Simulation summary

Mg diffusion along the Σ3 (112)[1-10] symmetric tilt grain boundary in fcc Cu by RPBE (remark: the same calculation in r2SCAN missed its lab check) => energy of the substitutional Mg above the most stable state of Mg there 0.00 eV, energy of the pair of substitutional Mg and a vacancy on Cu sites above the most stable state of Mg there 0.50 eV, energy of the Mg interstitial or interstitialcy above the most stable state of Mg there 0.95 eV